{"compound": "ZnSbO₂I", "space_group": "No. 11", "method": "AM05+U", "remark": "doubtful", "hole eff. mass (directional harmonic avg.) [mₑ]": 0.911}
{"compound": "CoNi₂Cu", "space_group": "No. 166", "method": "PBEsol", "net spin moment [μB/atom]": 0.68}
{"compound": "SrS₂", "space_group": "No. 71", "system": "using the BaS₂ cell parameters", "method": "N12", "lowest zone-centre optic mode frequency (negative when imaginary) [cm^-1]": 81.05}
{"compound": "InFeF₆", "space_group": "No. 2", "system": "-1.5% strain along [112̄0], no Poisson relaxation", "method": "PBEsol0", "net spin moment [μB/atom]": 0.00}
{"compound": "MgCd₄SeTe₄", "space_group": "No. 44", "system": "using the MgZn₄SeTe₄ cell parameters", "method": "HSE06", "calculated minimum direct energy gap [eV]": 2.177}
{"compound": "Cu₂AuSn₂", "space_group": "No. 156", "method": "r2SCAN+SOC", "E_f [eV per atom]": 0.06}
{"compound": "Sn₄RuP₄", "space_group": "No. 1", "method": "PBEsol", "E_f [eV per atom]": -0.18}
{"compound": "Cd₂SnPbBi₄", "space_group": "No. 82", "method": "WC", "density of states N(E) averaged over approximately E_F ± 0.4 eV [states/eV per atom]": 0.241}